| Compound | System | Functional | Remark | Core-level S 2p3/2 binding-energy shift (relative to S bonded to 3 O and C in gaseous MeSO3H, after adding the adsorbate-free surface's work function) [eV] | Initial-state part of the S 2p3/2 shift (relative to S bonded to 3 O and C in gaseous MeSO3H, after adding the adsorbate-free surface's work function) [eV] | Final-state (screening) part of the S 2p3/2 shift (relative to S bonded to 3 O and C in gaseous MeSO3H, after adding the adsorbate-free surface's work function) [eV] |
|---|---|---|---|---|---|---|
| W(110) (clean surface) | S atom (bonded to 3 O and C) of intact adsorbed MeSO3H, coverage 0.88 per nm² | r²SCAN ΔSCF on r²SCAN+rVV10 geometries | not checked against measurements; at best metastable, as a reacted form is lower | -1.10 | 1.32 | -2.42 |